{"formula": "TiSnF6", "sg": "P1", "xc": "DFT (r2SCAN)", "net magnetic moment [μB per atom]": 0.00}
{"formula": "LaCrO3", "sg": "Pnma, No. 62", "case": "temperature: 600", "xc": "hybrid DFT (HSE06)", "share of the heat-carrying phonons' scattering that is by four-phonon collisions at 600 K by the Boltzmann equation in HSE06 [%]": 10.8, "free path beyond which half of the heat is carried at 600 K by the Boltzmann equation in HSE06 [nm]": 29.9}
{"formula": "GeB3", "sg": "Imma, No. 74", "xc": "DFT (r2SCAN)", "theoretical least direct gap [eV]": 1.88}
{"formula": "Na2BaMo2O8", "sg": "C2/c, No. 15", "case": "(100) facet", "xc": "DFT (r2SCAN)", "ionization potential [eV]": 6.65}